Calculated properties

Crystal & Space group & Theory & Remark & ΔE$_{mix}$ vs. P63/mmc BaO and P63/mmc CaO [meV atom⁻¹] \\
\hline
BaCa3O4 & P63/mmc & PET-OMat-S+D3(BJ) (machine-learned potential) & doubtful: the cell and its end members may not have kept one structure & 168.3 \\